DFT results

Compound  Symmetry  Case  Functional  Remark  Surface energy [J/m2]
monoclinic lanthanum arsenide LaAs₂  #14  (010) facet, d_slab = 13.7 Å  PBEsol  -  0.8
rhombohedral Cu-Al compound Cu₃Al₄  #166  (11-20) facet, d_slab = 7.0 Å  LDA  doubtful: it includes the strain energy of another functional's geometry  1.3
Au6CuIn2  P42/mnm  (001) surface, 8.0 Å film  r2SCAN  -  1.0
RuPt  R-3m  (11-20) surface, 4.1 Å film  r2SCAN  -  2.5
cubic Pd-Hg compound PdHg  #198  (001) facet, d_slab = 13.0 Å  WC  doubtful: it includes the strain energy of another functional's geometry  1.2
orthorhombic V-Cr compound V₁₁Cr  #65  (010) facet, d_slab = 12.5 Å  SOGGA  doubtful: it includes the strain energy of another functional's geometry  2.8
rhombohedral Mn-Fe-Co compound Mn₂Fe₂Co  #160  (11-20) facet, d_slab = 6.1 Å  MEAM (force field)  -  2.0
zircon-type DyVO₄  -  (110) facet, d_slab = 5.0 Å  PBEsol  -  0.7
monoclinic barium indium antimonide BaIn₄Sb₂  #12  (010) facet, d_slab = 7.6 Å  PET-MAD-S 1.6 (machine-learned potential)  -  0.4
MgY4Zn2Al  R-3m  (10-10) surface, 4.4 Å film  PET-OMat-S (machine-learned potential)  -  1.0
SrCoNi2  R-3m  (11-20) surface, 8.0 Å film  LDA  -  1.9
tetragonal Pd-Au-Al compound PdAuAl₄  #123  (101) facet, d_slab = 10.3 Å  TM  doubtful: it includes the strain energy of another functional's geometry  1.4